First-principles data

* cubic Sr2AlVO6 in Fm-3m, cubic, temperature: 600: r²SCAN lattice thermal conductivity in its best direction at 600 K by the Boltzmann equation in r2SCAN 4.67 W/(m K), mean lattice thermal conductivity with one isotope of each element at 600 K by the Boltzmann equation in r2SCAN 4.67 W/(m K), share of the heat-carrying phonons' scattering that is by four-phonon collisions at 600 K by the Boltzmann equation in r2SCAN 13 %, free path beyond which half of the heat is carried at 600 K by the Boltzmann equation in r2SCAN 5.6 nm